Computed values

YGa2AlN4 in I-4
functional: RPA@r2SCAN
energy of formation: -0.98 eV/atom

Hg6S3Se2Te in P3m1, trigonal
functional: r2SCAN+rVV10
energy of formation: -0.20 eV/atom

ordered GaP0.25As0.25Sb0.5 in Pmm2, orthorhombic
functional: DFT (PBEsol)
energy of formation: -0.19 eV/atom

LaBiCu2O2Te2 in P4mm, tetragonal
functional: hybrid DFT (HSE06)
energy of formation: -1.32 eV/atom

Co4CuAgAl2 in Cmmm, orthorhombic
functional: MACE-MPA-0 (machine-learned potential)
energy of formation: -0.04 eV/atom

Ba2AgP in R3m, rhombohedral
functional: PET-OMat-S (machine-learned potential)
energy of formation: -0.67 eV/atom

ScZrInGa in P4mm, tetragonal
functional: TPSS
energy of formation: -0.51 eV/atom

Zr4WCr in P4/mmm, tetragonal
functional: SCAN+rVV10
remark: doubtful: it includes the strain energy of another functional's geometry
energy of formation: 0.16 eV/atom

K2CuAuO4 in Amm2, orthorhombic
functional: MACE-MPA-0+D3(BJ) (machine-learned potential)
energy of formation: -1.03 eV/atom

WIr2Rh in Cmcm, orthorhombic
functional: DFT (r2SCAN)
energy of formation: -0.34 eV/atom

SrLaN4 in C2
functional: r2SCAN+SOC
energy of formation: -0.83 eV/atom

ZnSc2InN in P4/mmm, tetragonal
functional: hybrid DFT (HSE06)
energy of formation: -0.81 eV/atom

V5Mo3 in Cmmm, orthorhombic
functional: hybrid DFT (HSE06)
energy of formation: -0.10 eV/atom

1T-CrTe2 in P-3m1
functional: rVV10
energy of formation: -0.13 eV/atom

Ca2MgSe3 in P-3m1, trigonal
functional: SCAN
energy of formation: -1.98 eV/atom

Ti3TaZn2 in P-3m1, trigonal
functional: r2SCAN+SOC
energy of formation: -0.11 eV/atom

Hf2MoNi in P4/mmm, tetragonal
functional: hybrid DFT (HSE06)
energy of formation: -0.22 eV/atom

Zr2MoAu in Fm-3m, cubic
functional: WC
remark: doubtful: it includes the strain energy of another functional's geometry
energy of formation: -0.27 eV/atom

Pb3S2Te in P-3m1
functional: DFT (PBEsol)
energy of formation: -0.48 eV/atom

ScCu4Zn in F-43m
functional: hybrid DFT (HSE06)
energy of formation: -0.22 eV/atom

HgPb2I3Cl in Cm, monoclinic
functional: MACE-MPA-0 (machine-learned potential)
energy of formation: -0.80 eV/atom

Sc2C in R-3m, rhombohedral
functional: RPA@r2SCAN
energy of formation: -0.57 eV/atom

KLu2NbO6 in C2/m, monoclinic
functional: rev-vdW-DF2
remark: doubtful: it includes the strain energy of another functional's geometry
energy of formation: -3.15 eV/atom

Sc2Ge in P6_3/mmc, hexagonal
functional: DFT (r2SCAN)
energy of formation: -0.67 eV/atom